Calculations on the reaction N-H* + MoO2Cl2 → N-MoOCl2(OH)* on (3 NH₂ + 1 NH₃) per 4 top Al atoms on AlN(0001) (1.00 nm² cell, gas at 10 Pa) with transition-state theory on rev-vdW-DF2//r²SCAN+rVV10 (remark: this method missed its lab check on sticking probabilities; a higher saddle may lie on the way; includes a surface proton's move; other bonds change too; the polar slab has an unscreened field; the product can fall back, so it assumes a further step that takes 1 s; with estimated vibrations) yield a log10 of the net rate per site in s⁻¹, ignoring competing reactions (150 °C) of -5.6, a log10 of the net rate per site in s⁻¹, ignoring competing reactions (250 °C) of -7.4, a log10 of the net rate per site in s⁻¹, ignoring competing reactions (350 °C) of -8.6 and a log10 of the net rate per site in s⁻¹, ignoring competing reactions (450 °C) of -9.5.
Calculations on Al(N(CH₃)₂)2(Me-AMD) adsorbed on the Al/Co-terminated CoAl(110) surface (Me-amd: N,N'-dimethylacetamidinate) with detailed balance with unit sticking on optB88-vdW//rev-vdW-DF2 (remark: the same calculation in rev-vdW-DF2 missed its lab check on binding energies) yield a log10 of the desorption rate constant in s⁻¹ (200 °C) of -1.0, a log10 of the desorption rate constant in s⁻¹ (300 °C) of 3.0 and a log10 of the desorption rate constant in s⁻¹ (400 °C) of 5.8.
With ωB97X-D3(BJ), we obtain for gaseous SiMe3(StBu)⁻ (doublet, in loosely held pieces, anion of: (tert-butanethiolato)trimethylsilane) a Hirshfeld charge on the Si atom of 0.25 e and a Hirshfeld spin population on the Si atom of 0.00.
Calculations on the reaction Si-O + H2 → Si-H + H-O of one molecule with one Si-O bond in amorphous SiO2 with one OH group to six Si (modelled as Si36O75H6) (at one 1.61 Å bond picked as typical, with the attacked Si bonded to 4 O, and the leaving O to 2 Si at an angle of 134° to the bond, in the product) with r²SCAN+rVV10 (remark: the glass is a bond-switching model) yield a distance from the attacked Si to the leaving O of 3.30 Å, a distance from the attacked Si to the molecule's attacking H of 1.45 Å, a distance from the molecule's attacking H to the transferred H of 2.16 Å and a distance from the leaving O to the transferred H of 0.97 Å.
With rev-vdW-DF2, we obtain for an adsorbed F monomer on clean W₂N(001) in the tetragonal β-Mo₂N-type phase (remark: the same calculation in r2SCAN+rVV10 missed its lab check on barriers; the surface is metastable, as it has a lower form) a hopping diffusion barrier in the easiest direction of 0.630 eV.
With PBE0-D3(BJ)//ωB97X-D3(BJ), we obtain for the gas-phase dissociative ionization e⁻ + SiCl(NMe2)2 → Si(NMe2)2⁺ + Cl + 2 e⁻ (remark: not checked against measurements) a thermochemical threshold energy at 0 K of 10.39 eV.
With r²SCAN on r²SCAN+rVV10 geometries, we obtain for a surface Co atom (bonded to 5 Si, and to O of the adsorbate; 0.5 Å below the adsorbate-free surface's top heavy atom) beside reacted O3 (split into 2 × O (on Si) and O (on Co and Si)) on CoSi₂(111) (bare, Si-Co-Si termination) (coverage 0.91 per nm²) (remark: other products may be lower) a Bader charge of Co (ground state) of -0.56 e and a Bader charge of Co (with the core hole, counting its charge) of -0.37 e.
With LAK on r²SCAN geometries, we obtain for an O atom (neighbours In at 2.18 Å (which has 5 O), In at 2.20 Å (6 O), In at 2.28 Å (4 O), In at 2.30 Å (6 O); 5.05 Å from the defect) at an O vacancy (charge +1; the missing O was bonded to 2 In and 2 Zn; nearest metals In at 2.0 Å, Zn at 2.2 Å, Zn at 2.6 Å, In at 3.2 Å and In at 3.5 Å) in amorphous oxide with a metal composition of In:Ga:Zn = 4:2:3 (remark: a learned potential made the glass; it may ionize in a larger cell; this form is never the stable one in HSE06) a net s spin on the atom (in its PAW sphere) of 0.009 electrons and a net p spin on the atom (in its PAW sphere) of 0.044 electrons.
With r2SCAN, we obtain for an O atom (bonded to 2 In and 1 Ga; 3.95 Å from the defect) at interstitial H (charge -1; as a hydroxyl; nearest metals Ga at 2.5 Å, In at 2.6 Å, Ga at 2.6 Å, In at 2.8 Å and Ga at 2.9 Å) in In-Ga-O in the amorphous phase (In:Ga at. ratio 1:2) (remark: such values missed their lab check; a learned potential made the glass; metals trap two of the electrons, and in HSE06 such forms are almost never as stable as charge +1; includes a lasting rearrangement of the glass) a quadrupole coupling C_Q of ¹⁷O of 2.49 MHz and a field-gradient asymmetry η of 0.71.
With PBEsol + Boltzmann transport with a constant relaxation time, we obtain for YPt₂B in P6₂22, hexagonal (r2SCAN structure) (remark: the same calculation in r2SCAN missed its lab check on Hall coefficients for a constant mean free path; the mean Hall coefficient's sign depends on the scattering that is assumed) an ordinary weak-field Hall coefficient at 295 K (negative if electron-like) (field along a) of -29.7 ×10⁻¹⁰ m³/C, an ordinary weak-field Hall coefficient at 295 K (negative if electron-like) (field along c) of -34.7 ×10⁻¹⁰ m³/C and an ordinary weak-field Hall coefficient at 295 K (negative if electron-like) (averaged over directions) of -31.4 ×10⁻¹⁰ m³/C.
Calculations on the TiCl₄/α-Al₂O₃(1-102) adsorption system, bare surface (coverage 0.82 per nm², intact) with r²SCAN+rVV10 yield a net Bader charge on the adsorbate of -0.46 e and a vacuum level shift on adsorption of 0.95 eV.
Calculations on gaseous MoO2I (10 Pa in 100 Pa of N2) with unimolecular rate theory on ωB97M-V//PBE0-D3(BJ) (remark: this method missed its lab check on main-group rates) yield a log10 of an upper bound on the total one-step unimolecular decomposition rate in s⁻¹ (100 °C) of -27.9, a log10 of an upper bound on the total one-step unimolecular decomposition rate in s⁻¹ (200 °C) of -19.5, a log10 of an upper bound on the total one-step unimolecular decomposition rate in s⁻¹ (300 °C) of -14.1 and a log10 of an upper bound on the total one-step unimolecular decomposition rate in s⁻¹ (400 °C) of -10.4.